Formula; Symmetry; Case; Theory; Remark; Result
4H-SiC; -; silicon divacancy (V_Si–V_Si), on the quasi-cubic site of Si and the quasi-cubic site of Si, net spin 2 μB at charge 0 and 3 μB at charge -1; r²SCAN; "the same atoms are lower as another defect; the spin is unsure; may be a broken-symmetry spin state; this method missed its lab check"; "(0/−1) charge transition level above the VBM 1.30 eV; (0/−1) charge transition level below the CBM 1.31 eV"
beta-Si3N4; P63/m; Os dopant on a Si site (Os_Si), in its lowest form at each charge; r²SCAN; not checked against measurements; "(+1/0) charge transition level above the VBM 1.09 eV; pressure coefficient of the (+1/0) charge transition level with respect to the valence band edge 0 meV/GPa; d[E_C − ε(+1/0)]/dP 14 meV/GPa"
monoclinic HfO2; P21/c; Co dopant on a Hf site (Co_Hf), in its lowest form at each charge; r²SCAN; not checked against measurements; "(−1/−2) charge transition level above the VBM 1.79 eV; pressure coefficient of the (-1/-2) charge transition level with respect to the valence band edge 27 meV/GPa; d[E_C − ε(-1/-2)]/dP -21 meV/GPa"
2H-MoTe2; -; Y dopant on a Mo site (Y_Mo); HSE; "the carriers may be the host's own; not checked against measurements"; "(0/−1) charge transition level above the VBM 0.41 eV; (0/−1) charge transition level below the CBM 0.80 eV; (−1/−2) charge transition level above the VBM 0.75 eV; (−1/−2) charge transition level below the CBM 0.46 eV"
zinc oxide ZnO; -; Pt dopant on a Zn site (Pt_Zn); r2SCAN with HSE06 band edges; "spin-orbit coupling matters here, and is left out; less sure for a partly filled d or f shell; the host's gap may be too narrow"; "(+2/+1) charge transition level above the VBM 0.87 eV; (+2/+1) charge transition level below the CBM 1.67 eV; (+1/0) charge transition level above the VBM 1.77 eV; (+1/0) charge transition level below the CBM 0.78 eV; (0/−1) charge transition level above the VBM 2.37 eV; (0/−1) charge transition level below the CBM 0.17 eV"
3R-MoS2; -; Cu interstitial defect (Cu_i); DD-RSH-CAM; "a lower state may be missing; a less sure level; may be too deep; less sure for a partly filled d or f shell; this method missed its lab check"; "(+1/0) charge transition level above the VBM 1.25 eV; (+1/0) charge transition level below the CBM 0.14 eV"
rhombohedral AlF3; -; C interstitial defect (C_i); r2SCAN with HSE06 band edges; "a lower state may be missing; the host's gap may be too narrow"; "(+1/0) charge transition level above the VBM 4.43 eV; (+1/0) charge transition level below the CBM 6.08 eV; (0/−1) charge transition level above the VBM 7.31 eV; (0/−1) charge transition level below the CBM 3.21 eV; (−1/−2) charge transition level above the VBM 10.16 eV; (−1/−2) charge transition level below the CBM 0.35 eV"
rhombohedral zinc indium gallium oxide ZnInGaO4; R3m; Nb dopant on a Ga site (Nb_Ga); DD-RSH-CAM; "less sure for a partly filled d or f shell; the host's gap may be too wide"; "(+2/+1) charge transition level above the VBM 4.13 eV; (+2/+1) charge transition level below the CBM 0.33 eV"